Calculations on an O atom (in C3NiO3; bonded to C; one of 3 alike) of the adsorbed product of the step Ni(CO)4 → Ni(CO)3* + CO on (101)-oriented α-cristobalite SiO2 with a single-silanol surface concentration of 4.9 × 10¹⁴ cm⁻² (adsorbate coverage of 0.61 per nm²) with HSE06 ΔSCF on r2SCAN+rVV10 geometries (remark: not checked against measurements; the product may have lower forms) yield an O 1s binding energy minus that of O bonded to C in gaseous Ni(CO)4 of -1.06 eV.
Calculations on an O atom (bonded to 4 Hf at 2.07 to 2.78 Å; 4.7 Å from the defect's centre; 4.0 Å into the amorphous HfO2 from the interface) at an O vacancy (charge +2; 0.4 Å into the amorphous HfO2 from the interface) in a stack of a-HfO2-coated a-In3GaZn2O8 with PBEsol ΔSCF on HSE06 geometries (remark: atoms' shifts narrowly missed their lab check; one small model of the interface; includes a wider rearrangement of the stack; atoms move off their sites) yield an O 1s core-level shift relative to the same atom in the defect-free structure of 0.61 eV, an O 1s core-level shift in the initial-state approximation, with respect to the same atom in the absence of the defect of 0.67 eV and an O 1s chemical shift due to final-state effects, relative to the same atom in the defect-free system of -0.06 eV.
With HSE06 ΔSCF, we obtain for an O atom (bonded to 2 Si at 1.59 to 1.70 Å with an angle of 161°; 2.4 Å from the defect's centre; 0.4 Å into the Si0.75Ge0.25 from the interface) at a Ge vacancy (charge 0; 2.1 Å into the Si0.75Ge0.25 from the interface) in a stack of SiO2/Si0.75Ge0.25(001) system with the in-plane lattice parameter fixed to that of Si (remark: atoms' shifts narrowly missed their lab check; one small model of the interface; the alloy is an ordered stand-in) an O 1s core-level shift relative to the same atom in the defect-free structure of -0.81 eV.
With r2SCAN ΔSCF on HSE06 geometries, we obtain for an O atom (bonded to 2 Si at 1.63 Å with an angle of 129°; 2.8 Å from the defect's centre; 2.1 Å into the amorphous SiO2 from the interface) at an O dangling bond (backed by one Si) with added OH (charge 0; 3.0 Å into the amorphous SiO2 from the interface) in a stack of SiO2 film on the Si(001) substrate (remark: atoms' shifts narrowly missed their lab check; one small model of the interface) an O 1s binding energy shift relative to the average inside the defect-free amorphous SiO2 of -0.50 eV.
Calculations on an O atom (neighbours Ga at 1.90 Å (which has 4 O), Ga at 1.93 Å (5 O), Ga at 2.01 Å (5 O), Zn at 2.05 Å (4 O); 2.34 Å from the defect) at an O vacancy (charge 0; the missing O was bonded to 1 In, 1 Ga and 2 Zn; nearest metals Zn at 1.7 Å, In at 1.7 Å, Zn at 1.8 Å, Ga at 2.4 Å and Ga at 3.6 Å) in amorphous mixed oxide of indium, gallium and zinc in the atomic proportions 1:4:1 with LAK ΔSCF on r2SCAN geometries (remark: not checked against measurements; a learned potential made the glass) yield an O 1s core-level shift (CLS) from the mean O binding energy in the pristine film of 0.80 eV.
With r2SCAN ΔSCF on HSE06 geometries, we obtain for an O atom (bonded to 2 Si at 1.60 to 1.61 Å with an angle of 155°; 5.3 Å from the defect's centre; 6.1 Å into the amorphous SiO2 from the other interface) at an O vacancy (charge +1; spin moment 1 μB; 4.6 Å into the amorphous SiO2 from the interface) in a stack of 4H-SiC(1-100)/SiO2 interface structure (remark: atoms' shifts narrowly missed their lab check; one small model of the interface; the mean of any spin-split line; atoms move off their sites) an O 1s binding energy shift relative to the average inside the defect-free amorphous SiO2 of 0.20 eV.
With RPBE ΔSCF on r2SCAN+rVV10 geometries, we obtain for an O atom (in CO; bonded to C) of reacted Mo(CO)6 (split into C5MoO5 (on Cu) and CO (on Cu)) on bare Cu(100) (coverage 0.99 per nm²) (remark: not checked against measurements; other products may be lower) an O 1s XPS chemical shift (work function of the adsorbate-free surface added) from O bound to C in gas-phase molybdenum hexacarbonyl of -4.42 eV.
Calculations on an O atom (bonded to 1 Si at 1.70 Å and 2 Al at 1.85 to 1.94 Å; 4.7 Å from the defect's centre; 0.8 Å into the amorphous Al2O3 from the interface) at an O vacancy (charge +2; 2.6 Å into the amorphous Al2O3 from the interface) in a stack of a-Al2O3-coated a-SiO2 with r2SCAN ΔSCF on HSE06 geometries (remark: atoms' shifts narrowly missed their lab check; one small model of the interface) yield an O 1s core-level shift relative to the same atom in the defect-free structure of 2.81 eV.
Calculations on the point defect Hg_Ge in rutile germanium dioxide (charge -2, atom: O with 2 Ge at 1.79 to 1.80 Å and 1 Hg at 2.19 Å, 2.2 Å from the defect) with HSE06 ΔSCF on r2SCAN geometries (remark: such values missed their lab check) yield an O 1s BE shift vs. pristine crystal of -1.81 eV.
Calculations on an O atom (bonded to 1 Si at 1.75 Å and 2 Hf at 2.09 to 2.17 Å; 1.9 Å from the defect's centre; 1.2 Å into the amorphous HfSiO4 from the interface) at an O vacancy (charge +2; 2.8 Å into the amorphous HfSiO4 from the interface) in a stack of HfSiO4 film on the Si(001) substrate with r2SCAN ΔSCF on HSE06 geometries (remark: atoms' shifts narrowly missed their lab check; one small model of the interface; a final state kept from drawing electrons into an empty level) yield an O 1s core-level shift relative to the same atom in the defect-free structure of 1.71 eV.
With LAK ΔSCF on r2SCAN geometries, we obtain for an O atom (neighbours Zn at 1.85 Å (which has 4 O), Zn at 1.95 Å (4 O), In at 2.15 Å (5 O); 2.55 Å from the defect) at interstitial H (charge -1; as H on metal; nearest metals Zn at 1.6 Å, In at 1.9 Å, In at 2.3 Å, Zn at 3.0 Å and Zn at 3.5 Å) in amorphous mixed oxide of indium, gallium and zinc in the atomic proportions 3:1:1 (remark: not checked against measurements; a learned potential made the glass; usually not the lowest form at this charge; without the cell's charged background, about 0.2 eV higher per unit of positive charge) an O 1s core-level shift (CLS) from the mean O binding energy in the pristine film of -1.16 eV.
With HSE06 ΔSCF on r2SCAN geometries, we obtain for an O atom (neighbours Zn at 2.04 Å (which has 4 O), In at 2.07 Å (5 O), In at 2.16 Å (6 O), In at 2.52 Å (6 O); 2.38 Å from the defect) at an O vacancy (charge +2; the missing O was bonded to 4 In; nearest metals In at 2.4 Å, In at 2.4 Å, In at 2.5 Å, In at 2.6 Å and Zn at 3.7 Å) in amorphous In-Zn-O with In:Zn = 5:1 (remark: not checked against measurements; a learned potential made the glass; without the cell's charged background, about 0.2 eV higher per unit of positive charge) an O 1s core-level shift (CLS) from the mean O binding energy in the pristine film of 0.05 eV.
Calculations on an O atom (of a hydroxyl; neighbours Zn at 2.03 Å (which has 4 O), In at 2.22 Å (5 O), Ga at 2.27 Å (5 O); H at 0.975 Å; 0.98 Å from the defect) at interstitial H (charge +1; as a hydroxyl; nearest metals Zn at 2.2 Å, Zn at 2.4 Å, In at 2.6 Å, Zn at 2.6 Å and Ga at 2.9 Å) in amorphous mixed oxide of indium, gallium and zinc in the atomic proportions 1:3:2 with r2SCAN ΔSCF (remark: a learned potential made the glass; without the cell's charged background, about 0.2 eV higher per unit of positive charge) yield an O 1s core-level shift (CLS) from the mean O binding energy in the pristine film of 1.07 eV.
With HSE06 ΔSCF, we obtain for an added O atom (bonded to 1 Ga at 1.89 Å, 1 Zn at 2.02 Å and 2 In at 2.20 to 2.36 Å; 6.4 Å into the amorphous InGa3Zn2O8 from the interface) at interstitial O (charge 0; 6.4 Å into the amorphous InGa3Zn2O8 from the interface) in a stack of a-Al2O3-coated a-InGa3Zn2O8 (remark: atoms' shifts narrowly missed their lab check; one small model of the interface; includes a wider rearrangement of the stack; atoms move off their sites) an O 1s binding energy shift relative to the average inside the defect-free amorphous InGa3Zn2O8 of -0.09 eV.
Calculations on an O atom (bonded to 1 Ga at 1.84 Å, 1 Zn at 2.16 Å and 2 In at 2.22 to 2.44 Å; 2.8 Å from the defect's centre; 3.8 Å into the amorphous InGaZnO4 from the interface) at interstitial O (charge -2; 3.6 Å into the amorphous InGaZnO4 from the interface) in a stack of amorphous SiO2 on amorphous InGaZnO4 with HSE06 ΔSCF (remark: atoms' shifts narrowly missed their lab check; one small model of the interface; includes a wider rearrangement of the stack) yield an O 1s core-level shift relative to the same atom in the defect-free structure of -0.46 eV.
With r2SCAN ΔSCF on HSE06 geometries, we obtain for an O atom (bonded to 2 Si at 1.61 to 1.64 Å with an angle of 158°; 2.2 Å from the defect's centre; at the Si0.75Ge0.25/SiO2 interface at the channel's lower face) at a Si dangling bond (backed by two Ge and one O) with added S (charge -1; 0.9 Å into the amorphous SiO2 from the Si0.75Ge0.25/SiO2 interface at the channel's lower face) in a stack of HfO2 with an interfacial layer of SiO2 on Si0.75Ge0.25(001) strained to match silicon (remark: atoms' shifts narrowly missed their lab check; one small model of the interface; the alloy is an ordered stand-in) a ΔEB(O 1s) relative to the average inside the defect-free amorphous SiO2 on the upper channel surface of -1.73 eV.
With r2SCAN ΔSCF on HSE06 geometries, we obtain for an O atom (bonded to 4 Al at 1.88 to 2.17 Å; 2.4 Å from the defect's centre; 3.2 Å into the amorphous Al2O3 from the interface at the N face (000-1) of Al0.25Ga0.75N) at an O vacancy (charge 0; 1.7 Å into the amorphous Al2O3 from the interface at the N face (000-1) of Al0.25Ga0.75N) in a stack of Al2O3 film on the Al0.25Ga0.75N(0001) substrate (remark: atoms' shifts narrowly missed their lab check; one small model of the interface; the glass has partly ordered; atoms move off their sites; a bond of the stack has broken) an O 1s binding energy shift relative to the average inside the defect-free amorphous Al2O3 of 1.33 eV.
With PBEsol ΔSCF on r2SCAN geometries, we obtain for an O atom (bonded to 1 Mg at 2.05 Å and 3 Hf at 2.11 to 2.19 Å; bonded to the added Mg; 4.3 Å into the monoclinic HfO2(010) from the electrode's outer plane) at Mg on Hf's site (3.2 Å into the monoclinic HfO2(010) from the electrode's outer plane) in a stack of TiN(001)/m-HfO2(010)/TiN(001) stack (remark: atoms' shifts narrowly missed their lab check; one small model of the interface; the stack has a lower, rebuilt form) an O 1s core-level shift relative to the same atom in the defect-free structure of -0.26 eV, an O 1s core-level shift in the initial-state approximation, with respect to the same atom in the absence of the defect of -0.42 eV and an O 1s chemical shift due to final-state effects, relative to the same atom in the defect-free system of 0.16 eV.
With HSE06 ΔSCF on r2SCAN geometries, we obtain for an O atom (neighbours Ga at 1.84 Å (which has 4 O), Ga at 1.85 Å (4 O), Ga at 2.13 Å (5 O)) in amorphous form of Ga2O3 (defect-free quenched configuration #7) (remark: not checked against measurements; a learned potential made the glass) an O 1s core-level shift (CLS) from the mean O binding energy in the pristine film of -0.10 eV.
With PBEsol ΔSCF on r2SCAN geometries, we obtain for an Al_Mg-V_Mg pair in magnesium oxide (charge -1, atom: O with 5 Mg at 1.98 to 2.05 Å, 2.2 Å from the defect) (remark: such values missed their lab check) an O 1s BE shift vs. pristine crystal of -1.09 eV.
Calculations on an O atom (neighbours Ga at 1.89 Å (which has 4 O), Zn at 2.00 Å (4 O), Zn at 2.03 Å (4 O), Zn at 2.11 Å (5 O)) in amorphous Ga-Zn-O with Ga:Zn = 1:5 (defect-free quenched configuration #3) with r2SCAN ΔSCF (remark: not checked against measurements; a learned potential made the glass) yield an O 1s core-level shift (CLS) from the mean O binding energy in the pristine film of 0.58 eV.
Calculations on an O atom (bonded to 2 Si at 1.56 to 1.71 Å with an angle of 144°; 2.3 Å from the defect's centre; 4.7 Å into the amorphous SiO2 from the interface at the N face (000-1) of GaN) at an O vacancy (charge +2; 4.1 Å into the amorphous SiO2 from the interface at the N face (000-1) of GaN) in a stack of SiO2/GaN structure with polar interfaces with r2SCAN ΔSCF on HSE06 geometries (remark: atoms' shifts narrowly missed their lab check; one small model of the interface; a final state kept from drawing electrons into an empty level) yield an O 1s binding energy shift relative to the average inside the defect-free amorphous SiO2 of 2.88 eV.
Calculations on an O atom (bonded to S, and to W of the surface) of intact adsorbed MeSO3H on pristine tungsten (110) substrate (adsorbate coverage of 0.88 per nm²) with RPBE ΔSCF on r2SCAN+rVV10 geometries (remark: not checked against measurements; at best metastable, as a reacted form is lower) yield a core-level O 1s binding-energy shift (relative to O bonded to S in gaseous MeSO3H, 1.43 Å from its heavy neighbour, after adding the adsorbate-free surface's work function) of -1.11 eV.
With LAK ΔSCF on r2SCAN geometries, we obtain for an O atom (neighbours Zn at 1.92 Å (which has 4 O), In at 2.08 Å (4 O), In at 2.15 Å (5 O), Zn at 2.19 Å (5 O); 3.19 Å from the defect) at interstitial H (charge -1; as H on metal; nearest metals In at 1.8 Å, Zn at 1.9 Å, Zn at 2.1 Å, In at 2.9 Å and In at 2.9 Å) in amorphous In-Zn-O with In:Zn = 1:2 (remark: not checked against measurements; a learned potential made the glass; usually not the lowest form at this charge; without the cell's charged background, about 0.2 eV higher per unit of positive charge) an O 1s core-level shift (CLS) from the mean O binding energy in the pristine film of -0.04 eV.
With PBEsol ΔSCF on HSE06 geometries, we obtain for an O atom (bonded to 1 H at 1.00 Å, 1 Ga at 1.90 Å and 1 Zn at 1.95 Å; bonded to the added H; 1.5 Å into the amorphous InGaZnO4 from the interface) at an O vacancy with added 2 H (charge +2; 1.7 Å into the amorphous InGaZnO4 from the interface) in a stack of a-Al2O3-coated a-InGaZnO4 (remark: atoms' shifts narrowly missed their lab check; one small model of the interface) an O 1s binding energy shift relative to the average inside the defect-free amorphous InGaZnO4 of 1.89 eV, an initial-state (IS) core-level shift ΔEIS of O 1s, with the mean binding energy inside the defect-free amorphous InGaZnO4 taken as zero of 1.00 eV and a total minus initial-state O 1s BE shift, both measured from the mean line inside the amorphous InGaZnO4 with the defect absent of 0.89 eV.
With PBEsol ΔSCF on r2SCAN geometries, we obtain for an Al_Hf-Cu_i pair in monoclinic hafnium oxide (charge -2, atom: O with 1 Al at 1.87 Å, 1 Cu at 2.01 Å and 2 Hf at 2.13 to 2.16 Å, 1.9 Å from the defect) (remark: such values missed their lab check) an O 1s BE shift referenced to the same crystallographic site in the pristine host of -0.52 eV and an O 1s core-level shift with respect to the site-averaged pristine bulk value of -0.76 eV.
With r2SCAN ΔSCF on HSE06 geometries, we obtain for an O atom (bonded to 2 Si at 1.69 to 1.74 Å, 1 Hf at 2.58 Å and 1 Zr at 2.61 Å; 3.3 Å from the defect's centre; 0.3 Å into the amorphous SiO2 from the interface) at an O vacancy with added Cl (charge +3; 0.5 Å into the amorphous SiO2 from the interface) in a stack of orthorhombic Hf0.5Zr0.5O2(100) on amorphous SiO2 (remark: atoms' shifts narrowly missed their lab check; one small model of the interface; the alloy is an ordered stand-in; includes this model's interface dipole) a chemical shift of the O 1s line relative to its mean in defect-free orthorhombic Hf0.5Zr0.5O2 of 3.15 eV.
With LAK ΔSCF on r2SCAN geometries, we obtain for an O atom (of a hydroxyl; neighbours In at 2.17 Å (which has 5 O), In at 2.19 Å (6 O); H at 0.979 Å; 0.98 Å from the defect) at an O vacancy holding two H (charge +2; as one H on metal and a hydroxyl; the missing O was bonded to 2 Ga; nearest metals Ga at 1.8 Å, Ga at 2.0 Å, Ga at 2.7 Å, In at 3.3 Å and In at 3.5 Å) in amorphous In-Ga-O with In:Ga = 1:2 (remark: a learned potential made the glass; without the cell's charged background, about 0.2 eV higher per unit of positive charge) an O 1s core-level shift (CLS) from the mean O binding energy in the pristine film of 1.10 eV.
With r2SCAN ΔSCF, we obtain for a La_Hf-Mg_Hf pair in ordered Hf0.5Zr0.5O2 (Pc) (polar orthorhombic phase, Hf and Zr in alternate (001) planes, charge -1, atom: O with 1 O at 1.51 Å, 1 Hf at 2.18 Å, 1 Mg at 2.23 Å and 1 Zr at 2.38 Å, 2.2 Å from the defect) (remark: such values missed their lab check) an O 1s BE shift referenced to the same crystallographic site in the pristine host of 2.50 eV, an O 1s core-level shift with respect to the site-averaged pristine bulk value of 2.28 eV, an initial-state component of the oxygen 1s XPS chemical shift, referenced to the same crystallographic site in the defect-free host of 2.42 eV and a ΔEB(O 1s) due to final-state effects (vs. the same site in the pristine host) of 0.08 eV.
With HSE06 ΔSCF on r2SCAN+rVV10 geometries, we obtain for a surface O atom (bonded to 5 La; 3.2 Å below the adsorbate-free surface's top heavy atom) beside the adsorbed product of the step O-H* + O-Hf(C5H5)(NMe2)2* → (O)2Hf(C5H5)(NMe2)* + HNMe2 (earlier: HfCp(NMe2)3 binds at O-H and loses NMe2 as HNMe2) on hydroxylated hexagonal La2O3(0001) (10.0 OH/nm²) (adsorbate coverage of 0.83 per nm²) (remark: its lab check passed, but had no case like this; one of several forms of this termination; the surface is metastable, as it has a lower form; the substrate's O line converged slowly; the product may have lower forms; a little less sure, as it converged slowly) an O 1s core-level shift with respect to the substrate line of -0.38 eV.
Calculations on an O atom (neighbours Ga at 1.90 Å (which has 4 O), Ga at 1.96 Å (4 O), In at 2.13 Å (5 O)) in amorphous In-Ga-O with In:Ga = 1:1 (defect-free quenched configuration #8) with r2SCAN ΔSCF (remark: not checked against measurements; a learned potential made the glass) yield an O 1s core-level shift (CLS) from the mean O binding energy in the pristine film of 0.22 eV.
With HSE06 ΔSCF on r2SCAN geometries, we obtain for an O atom (of a hydroxyl; neighbours In at 2.14 Å (which has 5 O), In at 2.25 Å (5 O); H at 0.979 Å; 0.98 Å from the defect) at interstitial H (charge +1; as a hydroxyl; nearest metals In at 2.6 Å, In at 2.6 Å, In at 2.6 Å, Zn at 2.7 Å and Zn at 3.0 Å) in a-InGaZnO4 cooled at a rate of 3 × 10¹² K/s (remark: a learned potential made the glass; without the cell's charged background, about 0.2 eV higher per unit of positive charge) an O 1s core-level shift (CLS) from the mean O binding energy in the pristine film of 0.99 eV.